cubic BAs, interstitial Mn atom (Mn_i) by DD-RSH-CAM (remark: a lower state may be missing; this method missed its lab check on levels) → emission FWHM at room temperature for electron capture in charge state +2 0.19 eV